Calculated properties

PBE0@PBE predicts that a sheet of SnI2 has an electron affinity χ of 3.4 eV.